Formula  System  Functional  Remark  ⁷¹Ga QCC (C_Q) [MHz]  Asymmetry ηQ of the quadrupole coupling tensor
amorphous InGaZnO4 of low density (4.75 g/cm³)  Ga atom (bonded to 4 O; 3.20 Å from the defect) at an O vacancy holding one H (charge -1; as H on metal; the missing O was bonded to 1 In, 1 Ga and 1 Zn; nearest metals Zn at 1.6 Å, Ga at 2.0 Å, In at 2.5 Å, Ga at 3.2 Å and Zn at 3.7 Å)  DFT (r2SCAN)  such values missed their lab check; a learned potential made the glass; metals trap two of the electrons, and in HSE06 such forms are almost never as stable as charge +1  14.4  0.57